Compound & Symmetry & Theory & Result \\
\hline
Sr-Y-Ag compound SrYAg2 & Amm2, #38 & r²SCAN & ρλ product along the least favorable axis 28.7 ×10⁻¹⁶ Ω m² \\
BaCaPdAg & R3m & r²SCAN & ρλ product along the least favorable axis 25.9 ×10⁻¹⁶ Ω m² \\
Cr-Ni-Ir compound CrNiIr2 & I4/mmm, #139 & r²SCAN & ρλ product along the least favorable axis 7.99 ×10⁻¹⁶ Ω m²; transport spin polarization Pt 28 % \\
La-Rh-Au compound La6RhAu3 & P2_1/c, #14 & r²SCAN & ρλ product along the least favorable axis 45.8 ×10⁻¹⁶ Ω m² \\